Computed values

Task: estimate the r²SCAN+rVV10 result for a Cl atom (no bond to the surface; accepting 4 H bonds from O) of reacted SiMe2Cl2 (split into C2H6ClSi (on O) and Cl (with no bond to the surface)) on amorphous Al2O3 with 7.2 OH per nm² (coverage 0.90 per nm²) (remark: one small patch, and a learned potential made the glass; the surface is metastable, as it has a lower form; other products may be lower).
Answer: shortest H···acceptor distance among hydrogen bonds accepted from O 1.97 Å and height z (z = 0 at the top heavy atom of the adsorbate-free surface) -0.3 Å

Task: estimate the r²SCAN+rVV10 result for a Br atom (no bond to the surface; accepting 2 H bonds from N) of reacted HBr (split into Br (with no bond to the surface) and H (on N)) on Si(100)-(2×1), with one NH2 and one H on each dimer, and every NH2 on the same side of the row (coverage 0.85 per nm²) (remark: other products may be lower).
Answer: shortest H···acceptor distance among hydrogen bonds accepted from N 2.07 Å and height z (z = 0 at the top heavy atom of the adsorbate-free surface) 1.2 Å